Compound  System  Functional  Remark  Initial-state In 1s binding energy relative to the average for indium in the defect-free film [eV]  In 1s binding energy shift without final-state effects, relative to the same atom in the absence of the defect [eV]
non-crystalline In–Ga–Zn oxide with [In]:[Ga]:[Zn] = 2:2:1  In atom (bonded to 6 O; 2.75 Å from the defect) at interstitial H (charge +1; as a hydroxyl; nearest metals In at 2.3 Å, In at 2.6 Å, In at 2.7 Å, In at 2.7 Å and Ga at 3.0 Å)  r²SCAN  not checked against measurements; a learned potential made the glass; includes a lasting rearrangement of the glass; without the cell's charged background, about 0.2 eV higher per unit of positive charge; with the core hole its sign may differ  -0.32  -0.13
amorphous InGaZnO4 generated with a cooling rate of 270 K/ps  In atom (bonded to 5 O and 1 H; to 6 O without the defect; 2.06 Å from the defect) at an O vacancy holding one H (charge -1; as H on metal; the missing O was bonded to 2 In and 2 Zn; nearest metals Zn at 1.8 Å, In at 2.1 Å, Zn at 2.1 Å, In at 2.4 Å and Ga at 3.3 Å)  r²SCAN  not checked against measurements; a learned potential made the glass; it may ionize in a larger cell; metals trap two of the electrons, and in HSE06 such forms are almost never as stable as charge +1; without the cell's charged background, about 0.2 eV higher per unit of positive charge; with the core hole its sign may differ  0.07  0.43
non-crystalline In–Ga–Zn oxide with [In]:[Ga]:[Zn] = 5:1:6  In atom (bonded to 6 O; to 5 O without the defect; 3.36 Å from the defect) at interstitial H (charge -1; as H on metal; nearest metals Zn at 1.6 Å, In at 2.0 Å, Zn at 3.0 Å, Ga at 3.1 Å and Zn at 3.2 Å)  r²SCAN  not checked against measurements; a learned potential made the glass; usually not the lowest form at this charge; without the cell's charged background, about 0.2 eV higher per unit of positive charge; with the core hole its sign may differ  -0.30  -0.19
amorphous In-Zn-O with In:Zn = 1:1  In atom (bonded to 5 O; 2.74 Å from the defect) at an O vacancy holding one H (charge +1; as H on metal; the missing O was bonded to 3 In and 1 Zn; nearest metals Zn at 2.0 Å, In at 2.2 Å, In at 2.2 Å, In at 2.7 Å and Zn at 3.3 Å)  r²SCAN  not checked against measurements; a learned potential made the glass; without the cell's charged background, about 0.2 eV higher per unit of positive charge; with the core hole its sign may differ  0.68  0.31
amorphous In-Ga-O with In:Ga = 1:1  In atom (with a share of the trapped electrons; neighbours O at 2.07, 2.13, 2.20 and 2.22 Å; nearest metal Ga at 2.99 Å; 1.97 Å from the defect) at an O vacancy (charge 0; the missing O was bonded to 3 In; nearest metals In at 1.8 Å, In at 2.0 Å, In at 2.0 Å, Ga at 3.2 Å and In at 3.6 Å)  r²SCAN  not checked against measurements; a learned potential made the glass; with the core hole its sign may differ  0.68  0.43
amorphous In-Zn oxide (In:Zn = 2:1)  In atom (bonded to 6 O; 3.75 Å from the defect) at an O vacancy holding one H (charge +1; as H on metal; the missing O was bonded to 2 In and 2 Zn; nearest metals In at 2.1 Å, Zn at 2.2 Å, Zn at 2.6 Å, In at 2.6 Å and Zn at 3.3 Å)  r²SCAN  not checked against measurements; a learned potential made the glass; without the cell's charged background, about 0.2 eV higher per unit of positive charge; with the core hole its sign may differ  0.06  0.14
non-crystalline In–Ga–Zn oxide with [In]:[Ga]:[Zn] = 2:1:1  In atom (bonded to 4 O; 3.52 Å from the defect) at an O vacancy (charge 0; the missing O was bonded to 3 In and 1 Zn; nearest metals Zn at 1.7 Å, In at 2.1 Å, In at 2.1 Å, In at 2.6 Å and In at 3.5 Å)  r²SCAN  not checked against measurements; a learned potential made the glass; with the core hole its sign may differ  0.07  0.16
non-crystalline In–Ga–Zn oxide with [In]:[Ga]:[Zn] = 10:1:1  In atom (bonded to 6 O; 3.03 Å from the defect) at interstitial H (charge +1; as a hydroxyl; nearest metals In at 2.6 Å, In at 2.7 Å, In at 2.7 Å, Ga at 2.9 Å and In at 3.0 Å)  r²SCAN  not checked against measurements; a learned potential made the glass; without the cell's charged background, about 0.2 eV higher per unit of positive charge; with the core hole its sign may differ  -0.13  0.42
non-crystalline In–Ga–Zn oxide with [In]:[Ga]:[Zn] = 1:2:1  In atom (bonded to 5 O; 3.67 Å from the defect) at interstitial H (charge -1; as H on metal; nearest metals Ga at 1.6 Å, Ga at 2.4 Å, Ga at 2.7 Å, Ga at 2.8 Å and Zn at 3.4 Å)  r²SCAN  not checked against measurements; a learned potential made the glass; usually not the lowest form at this charge; without the cell's charged background, about 0.2 eV higher per unit of positive charge; with the core hole its sign may differ  -0.47  0.02
amorphous In-Ga-Zn oxide (In:Ga:Zn = 3:1:2)  In atom (bonded to 5 O; 3.68 Å from the defect) at an O vacancy (charge 0; the missing O was bonded to 4 In; nearest metals In at 1.7 Å, In at 2.1 Å, In at 2.2 Å, In at 2.4 Å and Ga at 3.4 Å)  r²SCAN  not checked against measurements; a learned potential made the glass; includes a lasting rearrangement of the glass; with the core hole its sign may differ  -0.02  -0.27
non-crystalline In–Ga–Zn oxide with [In]:[Ga]:[Zn] = 1:1:2  In atom (with a share of the trapped electrons; neighbours O at 2.12, 2.20, 2.26, 2.28 and 2.32 Å; nearest metal Ga at 2.93 Å; 3.22 Å from the defect) at interstitial H (charge -1; as a hydroxyl; nearest metals Zn at 2.3 Å, In at 2.5 Å, In at 2.8 Å, Zn at 2.8 Å and Ga at 3.1 Å)  r²SCAN  not checked against measurements; a learned potential made the glass; it may ionize in a larger cell; metals trap two of the electrons, and in HSE06 such forms are almost never as stable as charge +1; includes a lasting rearrangement of the glass; without the cell's charged background, about 0.2 eV higher per unit of positive charge; with the core hole its sign may differ  0.00  0.01
amorphous In-Zn-O with In:Zn = 1:3  In atom (bonded to 6 O; 3.97 Å from the defect) at an O vacancy holding two H (charge +2; as one H on metal and a hydroxyl; the missing O was bonded to 1 In and 3 Zn; nearest metals Zn at 2.0 Å, Zn at 2.3 Å, Zn at 2.4 Å, In at 2.4 Å and Zn at 3.2 Å)  r²SCAN  not checked against measurements; a learned potential made the glass; without the cell's charged background, about 0.2 eV higher per unit of positive charge; with the core hole its sign may differ  0.04  0.18
non-crystalline In–Ga–Zn oxide with [In]:[Ga]:[Zn] = 1:3:6  In atom (bonded to 5 O; 3.29 Å from the defect) at interstitial H (charge -1; as H on metal; nearest metals Ga at 1.6 Å, Ga at 2.3 Å, Zn at 2.6 Å, Zn at 3.1 Å and Zn at 3.3 Å)  r²SCAN  not checked against measurements; a learned potential made the glass; usually not the lowest form at this charge; without the cell's charged background, about 0.2 eV higher per unit of positive charge; with the core hole its sign may differ  0.25  0.03
amorphous In-Ga-O with In:Ga = 3:1  In atom (bonded to 5 O; 3.28 Å from the defect) at an O vacancy (charge 0; the missing O was bonded to 3 In and 1 Ga; nearest metals Ga at 1.5 Å, In at 1.8 Å, In at 2.4 Å, In at 3.3 Å and Ga at 3.3 Å)  r²SCAN  not checked against measurements; a learned potential made the glass; with the core hole its sign may differ  0.34  -0.13
non-crystalline In–Ga–Zn oxide with [In]:[Ga]:[Zn] = 4:2:3  In atom (bonded to 5 O; to 6 O without the defect; 2.19 Å from the defect) at an O vacancy (charge 0; the missing O was bonded to 3 In and 1 Zn; nearest metals In at 1.9 Å, In at 2.2 Å, Zn at 2.3 Å, In at 2.3 Å and Zn at 3.2 Å)  r²SCAN  not checked against measurements; a learned potential made the glass; it may ionize in a larger cell; with the core hole its sign may differ  0.06  0.38
amorphous In-Zn-O with In:Zn = 1:2  In atom (bonded to 5 O; 3.88 Å from the defect) at an O vacancy (charge +2; the missing O was bonded to 3 In and 1 Zn; nearest metals In at 2.3 Å, Zn at 2.5 Å, In at 2.7 Å, In at 3.2 Å and In at 3.3 Å)  r²SCAN  not checked against measurements; a learned potential made the glass; without the cell's charged background, about 0.2 eV higher per unit of positive charge; with the core hole its sign may differ  0.21  0.09
non-crystalline In–Ga–Zn oxide with [In]:[Ga]:[Zn] = 2:1:3  In atom (bonded to 6 O; 3.85 Å from the defect) at an O vacancy holding two H (charge 0; as two H on metals; the missing O was bonded to 1 In, 1 Ga and 2 Zn; nearest metals Ga at 1.9 Å, Zn at 2.1 Å, Zn at 2.1 Å, In at 2.4 Å and Zn at 3.3 Å)  r²SCAN  not checked against measurements; a learned potential made the glass; with the core hole its sign may differ  0.33  -0.10